Computed values

HSE06 (relaxed in HSE06) gives Cl on O's site in amorphous InGaZnO4 of low density (4.75 g/cm³) (Fermi level at the conduction band minimum, against ½Cl2 and ½O2) (remark: a learned potential made the glass; not checked against measurements) a SD of E_form over sites (charge state +1) of 0.44 eV.